{"compound": "orthorhombic EuF3", "method": "PBEsol", "magnetic moment per atom [μ_B/atom]": 1.50}